compound & symmetry & case & theory & remark & E$_{surf}$ [J m⁻²] \\
\hline
La$_6$Ru$_2$Zn & C2/m & (010) surface, 5.2 Å thick & HSE06 & doubtful: it includes the strain energy of another functional's geometry & 0.51 \\
MgInVCl$_6$ & P312 & (11$\bar{2}$0) surface, 9.5 Å thick & PBEsol & - & 0.22 \\
PtSn4-type IrSn$_4$ & - & (010) surface, 23.0 Å thick & HISS & doubtful: it includes the strain energy of another functional's geometry & 0.77 \\
Ti$_2$Co & I4/mmm & (101) surface, 11.3 Å thick & HSE06 & doubtful: it includes the strain energy of another functional's geometry & 2.73 \\
La$_2$Pt$_2$Au & P4/mbm & (100) surface, 11.5 Å thick & vdW-DF2 & doubtful: it includes the strain energy of another functional's geometry & 0.93 \\
LaFeSi$_3$ & I4mm & (100) surface, 4.1 Å thick & PET-OMat-S (machine-learned potential) & - & 1.24 \\
Ti$_4$Fe$_5$Ga & P4/mmm & (101) surface, 11.4 Å thick & r2SCAN+rVV10 & doubtful: it includes the strain energy of another functional's geometry & 2.74 \\
HgZn4SeTe4 & R3m & (11-20) surface, 4.3 Å film & r2SCAN+SOC & doubtful: it includes the strain energy of another functional's geometry & 0.20 \\
Nb6WRh & I4/mmm & (100) surface, 11.4 Å film & r2SCAN & - & 2.51 \\
NbVSi & Pnma & (001) surface, 15.7 Å film & HSEsol & doubtful: it includes the strain energy of another functional's geometry & 3.27 \\
V$_2$MoCr & P4/mmm & (110) surface, 8.4 Å thick & HSE06 & doubtful: it includes the strain energy of another functional's geometry & 3.04 \\
MnBSi & P2$_1$/m & (010) surface, 5.7 Å thick & MACE-MPA-0 (machine-learned potential) & - & 1.71 \\